Simulation summary

SiCl₄* dissociation to SiCl₃* + Cl* on the (111) face of Si-terminated CoSi₂ carrying 3.4 acetylacetonate per nm², 1.49 nm² cell, acac: acetylacetonate by harmonic transition-state theory on RPBE//rev-vdW-DF2 (remark: the layer has a lower arrangement that the search missed; the barrier may be too high, as the path starts above the reactants' lowest state; the surface itself rearranges; counts from the reactant's rearranged layer; the top may be too high, as its layer is in a higher form than the reactant's; the barrier may be too low, as DFT didn't follow the whole path; may be too fast, as any rise to the separated fragments isn't counted) → log10 of the probability of reaction per impinging gas molecule at 300 °C, provided the layer does not block it -20.9
surface-hydroxylated bixbyite-structured Y₂O₃(111) bearing 3.1 bridge-bonded OH per nm², surface Y atom (bonded to 5 O, and to O of the adsorbate; 1.3 Å below the adsorbate-free surface's top heavy atom) beside the adsorbed product of the step OH* + CF3COOH → O2CCF3* + H2O, θ = 0.52 nm⁻² by r²SCAN ΔSCF on r²SCAN+rVV10 geometries (remark: its lab check passed, but had no case like this; its calibration, in a metal, may not carry over; the product may have lower forms; less sure for a transition metal in a compound) → Y 3d5/2 binding energy (referenced to the vacuum level of the adsorbate-free surface, calibrated to one measured line) 160.13 eV